Computed values

formula	space group	case	functional	remark	result
ordered Mg₀.₅Zn₀.₅O	Pmc2₁, No. 26	K_Mg, alloy with ordered site occupancies	r²SCAN with HSE06 band edges + a polaron self-interaction correction	the host's gap may be too narrow; this method missed its lab check	transition level above valence band (0/-1) 1.42 eV; transition level below conduction band (0/-1) 2.45 eV
alpha-quartz SiO2	P3221	B on Si's site next to N on O's site, in its lowest form at each charge	r2SCAN meta-GGA	the spin is unsure; not checked against measurements	transition level above valence band (0/-1) 2.55 eV; pressure coefficient of the transition level's height above the valence band (0/-1) -18 meV/GPa; pressure coefficient of the transition level's depth below the conduction band (0/-1) 111 meV/GPa